{"compound": "SnGe5C2", "space_group": "R3m, #160", "system": "-1.5% biaxial strain in the (0001) plane", "method": "DFT (r2SCAN)", "atomic volume [Å³ per atom]": 18.3}
{"compound": "ScTiZr6Cu4", "space_group": "I4mm", "system": "-2.4% biaxial strain in the (001) plane", "method": "DFT (PBEsol)", "lowest optical-branch frequency at the BZ center (negative for an imaginary mode) [cm⁻¹]": 77.09}
{"compound": "CdBe4S2Se3", "space_group": "Imm2, #44", "system": "-3% uniaxial strain along [010]", "method": "CAM-B3LYP", "calculated minimum direct band gap [eV]": 5.801}
{"compound": "MgHgS2", "space_group": "R-3m, #166", "method": "r2SCAN+D3(BJ)", "remark": "doubtful", "electron band mass [m_e]": 0.41}